Relaxed structures from a DFT study of S on Ge's site next to a vacancy of Ge in Ge (Fd-3m); at the measured lattice

They can include metastable forms, forms that only their symmetry keeps from distorting, and reference structures, such as a clean host or a free molecule. Many lattices were held, and may come from another functional. Learned potentials proposed many of the starting structures, and made any amorphous part.

A supercell with the defect (62 Ge and 1 S atoms, charge -2), relaxed in r2SCAN:
63
Lattice="-11.3141 0.0001 0 -0.0001 11.3155 0 0 0 -11.3156" pbc="T T T"
Ge -4.838 0.842 -10.751
Ge -2.192 3.495 -10.667
Ge -10.559 0.691 -10.584
Ge -7.792 3.523 -10.613
Ge -10.603 6.343 -10.608
Ge -4.92 6.393 -10.631
Ge -7.718 9.226 -10.642
Ge -2.084 9.168 -10.581
Ge -3.524 10.693 -9.254
Ge -6.34 2.1 -9.238
Ge -0.761 2.119 -9.219
Ge -9.201 4.931 -9.177
Ge -3.526 4.95 -9.212
Ge -0.678 7.744 -9.156
Ge -6.345 7.791 -9.207
Ge -9.155 10.573 -9.177
Ge -7.779 0.739 -7.779
Ge -10.622 3.505 -7.766
Ge -4.97 3.546 -7.804
Ge -7.775 6.37 -7.784
Ge -10.604 9.195 -7.755
Ge -4.92 9.215 -7.809
Ge -2.122 0.703 -7.747
Ge -2.133 6.33 -7.745
Ge -3.569 2.143 -6.365
Ge -6.38 4.946 -6.36
Ge -3.526 7.797 -6.364
Ge -6.354 10.635 -6.37
Ge -9.246 2.073 -6.318
Ge -0.753 4.885 -6.3
Ge -9.201 7.763 -6.345
Ge -0.695 10.603 -6.327
Ge -4.971 6.39 -4.96
Ge -4.907 0.668 -4.912
Ge -7.816 3.534 -4.949
Ge -10.622 6.35 -4.92
Ge -7.792 9.199 -4.938
Ge -2.192 9.252 -4.909
Ge -10.768 0.803 -4.841
Ge -2.135 3.432 -4.845
Ge -6.337 2.15 -3.565
Ge -3.569 4.953 -3.555
Ge -9.225 10.689 -3.56
Ge -9.245 4.905 -3.488
Ge -6.341 7.824 -3.514
Ge -0.761 7.804 -3.533
Ge -3.246 10.916 -3.393
Ge -1.173 1.778 -3.19
Ge -4.838 9.335 -2.257
Ge -10.767 3.428 -2.216
Ge -7.778 6.363 -2.153
Ge -7.75 0.725 -2.14
Ge -4.904 3.494 -2.084
Ge -2.121 6.333 -2.116
Ge -10.557 9.168 -2.108
Ge -3.243 1.975 -1.014
Ge -9.224 2.145 -0.787
Ge -3.523 7.841 -0.789
Ge -0.693 4.914 -0.699
Ge -6.352 4.953 -0.734
Ge -9.154 7.762 -0.672
Ge -6.283 10.645 -0.744
S -0.606 10.52 -0.621

A supercell with the defect (62 Ge and 1 S atoms, charge -2), relaxed in HSE06:
63
Lattice="-11.3141 0.0001 0 -0.0001 11.3155 0 0 0 -11.3156" pbc="T T T"
Ge -4.843 0.843 -10.748
Ge -2.199 3.493 -10.673
Ge -10.561 0.693 -10.586
Ge -7.791 3.525 -10.613
Ge -10.606 6.346 -10.611
Ge -4.921 6.392 -10.626
Ge -7.718 9.225 -10.64
Ge -2.084 9.175 -10.588
Ge -3.527 10.691 -9.254
Ge -6.34 2.104 -9.236
Ge -0.765 2.121 -9.221
Ge -9.2 4.936 -9.182
Ge -3.525 4.948 -9.209
Ge -0.68 7.749 -9.161
Ge -6.347 7.788 -9.204
Ge -9.156 10.575 -9.181
Ge -7.779 0.737 -7.779
Ge -10.62 3.506 -7.771
Ge -4.966 3.542 -7.799
Ge -7.776 6.367 -7.781
Ge -10.606 9.197 -7.758
Ge -4.921 9.211 -7.807
Ge -2.122 0.702 -7.748
Ge -2.129 6.331 -7.746
Ge -3.565 2.139 -6.36
Ge -6.376 4.945 -6.359
Ge -3.525 7.794 -6.363
Ge -6.353 10.633 -6.371
Ge -9.245 2.074 -6.321
Ge -0.749 4.885 -6.3
Ge -9.2 7.767 -6.35
Ge -0.696 10.603 -6.327
Ge -4.966 6.385 -4.957
Ge -4.909 0.666 -4.909
Ge -7.817 3.535 -4.949
Ge -10.62 6.355 -4.921
Ge -7.791 9.198 -4.94
Ge -2.199 9.258 -4.907
Ge -10.766 0.804 -4.841
Ge -2.127 3.429 -4.843
Ge -6.34 2.149 -3.564
Ge -3.564 4.947 -3.552
Ge -9.222 10.689 -3.561
Ge -9.244 4.907 -3.489
Ge -6.341 7.822 -3.518
Ge -0.765 7.807 -3.535
Ge -3.248 10.923 -3.382
Ge -1.167 1.773 -3.186
Ge -4.843 9.333 -2.257
Ge -10.765 3.428 -2.217
Ge -7.778 6.364 -2.151
Ge -7.75 0.722 -2.137
Ge -4.907 3.493 -2.082
Ge -2.122 6.334 -2.116
Ge -10.56 9.171 -2.109
Ge -3.246 1.965 -1.021
Ge -9.222 2.147 -0.787
Ge -3.526 7.841 -0.789
Ge -0.695 4.914 -0.701
Ge -6.352 4.954 -0.732
Ge -9.155 7.766 -0.674
Ge -6.284 10.643 -0.742
S -0.596 10.517 -0.617

A supercell with the defect (62 Ge and 1 S atoms, charge -2), relaxed in PBEsol:
63
Lattice="-11.3141 0.0001 0 -0.0001 11.3155 0 0 0 -11.3156" pbc="T T T"
Ge -4.829 0.853 -10.761
Ge -2.197 3.486 -10.675
Ge -10.558 0.693 -10.59
Ge -7.793 3.528 -10.613
Ge -10.604 6.347 -10.61
Ge -4.916 6.393 -10.63
Ge -7.71 9.227 -10.642
Ge -2.078 9.178 -10.589
Ge -3.522 10.698 -9.259
Ge -6.336 2.105 -9.243
Ge -0.766 2.116 -9.223
Ge -9.201 4.937 -9.176
Ge -3.523 4.948 -9.21
Ge -0.679 7.747 -9.158
Ge -6.345 7.785 -9.204
Ge -9.153 10.574 -9.182
Ge -7.779 0.741 -7.782
Ge -10.62 3.499 -7.771
Ge -4.967 3.544 -7.801
Ge -7.773 6.367 -7.779
Ge -10.602 9.197 -7.757
Ge -4.914 9.208 -7.813
Ge -2.12 0.699 -7.742
Ge -2.125 6.323 -7.738
Ge -3.566 2.14 -6.363
Ge -6.376 4.943 -6.355
Ge -3.522 7.795 -6.359
Ge -6.352 10.631 -6.378
Ge -9.256 2.063 -6.313
Ge -0.75 4.87 -6.288
Ge -9.2 7.764 -6.346
Ge -0.689 10.604 -6.321
Ge -7.828 3.537 -4.95
Ge -4.968 6.388 -4.956
Ge -4.915 0.67 -4.912
Ge -10.621 6.352 -4.917
Ge -7.792 9.2 -4.941
Ge -2.195 9.261 -4.899
Ge -10.789 0.813 -4.818
Ge -2.137 3.414 -4.825
Ge -6.346 2.152 -3.57
Ge -9.223 10.696 -3.564
Ge -9.254 4.9 -3.477
Ge -3.566 4.952 -3.55
Ge -6.335 7.832 -3.517
Ge -0.765 7.806 -3.532
Ge -3.236 10.951 -3.393
Ge -1.229 1.736 -3.149
Ge -4.827 9.35 -2.266
Ge -10.786 3.404 -2.225
Ge -7.774 6.364 -2.155
Ge -7.747 0.722 -2.136
Ge -4.907 3.485 -2.087
Ge -2.119 6.33 -2.11
Ge -10.554 9.17 -2.112
Ge -3.229 1.966 -1.042
Ge -9.221 2.151 -0.792
Ge -3.521 7.848 -0.792
Ge -0.689 4.909 -0.7
Ge -6.349 4.953 -0.734
Ge -9.149 7.765 -0.672
Ge -6.275 10.647 -0.744
S -0.612 10.535 -0.643

A supercell with the defect (62 Ge and 1 S atoms, charge -2), relaxed in RPBE:
63
Lattice="-11.3141 0.0001 0 -0.0001 11.3155 0 0 0 -11.3156" pbc="T T T"
Ge -4.827 0.86 -10.766
Ge -2.203 3.481 -10.681
Ge -10.561 0.699 -10.593
Ge -7.795 3.529 -10.615
Ge -10.606 6.349 -10.612
Ge -4.914 6.397 -10.63
Ge -7.709 9.229 -10.644
Ge -2.085 9.184 -10.596
Ge -3.528 10.7 -9.261
Ge -6.339 2.105 -9.245
Ge -0.769 2.118 -9.222
Ge -9.203 4.938 -9.178
Ge -3.524 4.946 -9.211
Ge -6.347 7.787 -9.203
Ge -0.685 7.75 -9.161
Ge -9.154 10.575 -9.184
Ge -7.775 0.739 -7.779
Ge -10.62 3.5 -7.772
Ge -4.968 3.543 -7.8
Ge -7.774 6.367 -7.781
Ge -10.605 9.199 -7.76
Ge -4.914 9.211 -7.814
Ge -2.121 0.697 -7.742
Ge -2.124 6.322 -7.737
Ge -3.566 2.138 -6.36
Ge -6.378 4.942 -6.356
Ge -9.202 7.764 -6.35
Ge -3.524 7.796 -6.36
Ge -6.345 10.63 -6.369
Ge -9.255 2.063 -6.313
Ge -0.747 4.869 -6.285
Ge -0.691 10.601 -6.318
Ge -4.969 6.387 -4.957
Ge -4.9 0.66 -4.897
Ge -7.825 3.535 -4.949
Ge -10.621 6.355 -4.916
Ge -7.795 9.201 -4.944
Ge -2.203 9.266 -4.895
Ge -10.791 0.819 -4.818
Ge -2.128 3.409 -4.821
Ge -6.34 2.151 -3.567
Ge -9.224 10.698 -3.568
Ge -9.254 4.9 -3.478
Ge -3.567 4.948 -3.55
Ge -6.339 7.831 -3.518
Ge -0.768 7.807 -3.533
Ge -3.214 10.956 -3.361
Ge -1.221 1.729 -3.141
Ge -4.827 9.352 -2.274
Ge -10.789 3.406 -2.231
Ge -7.773 6.362 -2.153
Ge -7.746 0.721 -2.136
Ge -4.896 3.477 -2.076
Ge -2.12 6.328 -2.11
Ge -10.559 9.177 -2.115
Ge -3.21 1.942 -1.053
Ge -9.223 2.153 -0.796
Ge -3.527 7.849 -0.797
Ge -0.69 4.906 -0.698
Ge -6.343 4.95 -0.731
Ge -9.152 7.768 -0.674
Ge -6.272 10.645 -0.744
S -0.625 10.551 -0.654
